DFT results

With DFT (PBEsol), we obtain for ordered Sr0.5Ba0.5O in I41/amd, no. 141 (remark: without LO-TO splitting) a highest optical phonon frequency at Γ of 292 cm⁻¹. With PET-MAD-S 1.6 (machine-learned potential), we obtain for LiYRhAs in F-43m a volume of 16.5 A^3/atom. Calculations on AgGaSTe in I212121, no. 24 with AM05 (remark: doubtful: it includes the strain energy of another functional's geometry) yield a mixing energy relative to AgGaS2 and AgGaTe2 in the I-42d structure of 40.98 meV/atom. Calculations on Rh4TiAl5 in P4/mmm with PET-OMat-S (machine-learned potential) yield a polycrystalline shear modulus in the Voigt-Reuss-Hill approximation of 89.00 GPa, an E_Hill of 225.3 GPa, an elastic stiffness c11 of 279.3 GPa, an elastic stiffness c12 of 97.26 GPa, an elastic stiffness c13 of 116.6 GPa and an elastic stiffness c33 of 227.5 GPa. Calculations on titanite-type CaGe2O5 in C2/c, no. 15 (uniaxial strain ∥ [010]: -3%, transverse dimensions constant) with DFT-LDA yield a calculated band gap of 3.38 eV. Calculations on KCd2InTe4 in I-42m with MS1 yield a me* of 0.12 m_0. Calculations on orthorhombic tungstic oxide in Pbcn, no. 60 (under 3 GPa) with r²SCAN-L yield a calculated band gap of 1.79 eV. When WO3 (γ, monoclinic I) at ambient pressure is measured, the band gap is 2.6 eV (298 K). With DFT (PBEsol), we obtain for YbPdLi4 intermetallic in F-43m, no. 216 a polycrystalline longitudinal elastic wave velocity vl of 2.814 km s⁻¹, a polycrystalline shear wave velocity of 1.042 km s⁻¹ and a Debye temperature (elastic) of 136.0 K. With PET-OMAD-S+D3(BJ) (machine-learned potential), we obtain for α-silver gallate in R-3m, no. 166 a softest optical mode frequency at q = 0 (negative if unstable) of 76.37 cm⁻¹. With r2SCAN meta-GGA, we obtain for MgHg2Zn2Se5 in Imm2 a calculated minimum vertical band gap of 0.637 eV. Calculations on ordered Ge0.5Sn0.5 in Pmma, no. 51 (at the lattice parameters of SiSn) with DFT-LDA yield an electronic DOS in a window of about ±0.2 eV centered on the Fermi energy of 0.082 states/eV per atom. Calculations on the rubidium actinium sulfide RbAcS2 in P63/mmc, no. 194 with DFT (PBEsol) yield a volume of 31.9 A^3/atom. Calculations on In4S2SeTe3 in P1, no. 1 with DFT (PBEsol) yield a me* of 0.12 m_0. Calculations on the gadolinium scandium oxide Gd3ScO in Pm-3m, no. 221 (under 4.5 GPa) with PBEsol+SOC (remark: not the ground state) yield a magnetization M of 4.26 μB/atom. Calculations on the magnesium nickel nitride Mg2NiN2 in C2/m, no. 12 with r2SCAN meta-GGA yield a volume of 12.0 A^3/atom. With rVV10, we obtain for CH4 (methane) in C2/c, no. 15 (under 8 GPa) (remark: without LO-TO splitting) a highest optical phonon frequency at Γ of 3168 cm⁻¹. Calculations on the molybdenum copper carbide Mo2CuC in P63/mmc, no. 194 (at the lattice parameters of Nb2CuC) with r2SCAN meta-GGA yield an average distance from each atom to its closest neighbor of 2.300 angstrom and a mean bond length between the Mo site and its 3 nearest neighbours of 2.125 angstrom. Calculations on Au2Al intermetallic in Cmmm, no. 65 with DFT (PBEsol) (remark: without LO-TO splitting) yield a highest optical phonon frequency at Γ of 264 cm⁻¹. With r2SCAN meta-GGA, we obtain for HfZrPdZn in P4mm a formation enthalpy of -0.43 eV atom⁻¹. Calculations on Zr8Fe3Ni intermetallic in P422, no. 89 with r2SCAN meta-GGA yield an electronic DOS in a window of about ±0.4 eV centered on the Fermi energy of 0.967 states/eV per atom. With HSE06 hybrid DFT, we obtain for Zr3Cu4Ga2 in P-62m a volume of 16.2 A^3/atom. With r2SCAN meta-GGA, we obtain for the scandium vanadium boride ScVB4 in P6/mmm, no. 191 an elastic stiffness c33 of 439.8 GPa, an elastic stiffness c44 of 238.5 GPa, a Poisson's ratio (Hill) of 0.118, a polycrystalline longitudinal elastic wave velocity vl of 11.38 km s⁻¹, a polycrystalline shear wave velocity of 7.489 km s⁻¹ and a Debye temperature (elastic) of 1183 K. Calculations on B3N2P in I-4m2, no. 119 with DFT (PBEsol) (remark: without LO-TO splitting) yield a highest optical phonon frequency at Γ of 1035 cm⁻¹. Calculations on the zirconium tantalum gallium carbide ZrTa2GaC2 in P63mc, no. 186 with HSE06 hybrid DFT yield a calculated band gap of 0.00 eV.